{"compound": "CaGa", "space_group": "Cmcm", "method": "BLYP", "volume [Å³ per atom]": 27.2}
{"compound": "GaAl3Sb2As2", "space_group": "P-4m2", "method": "GGA-PBEsol", "volume [Å³ per atom]": 25.8}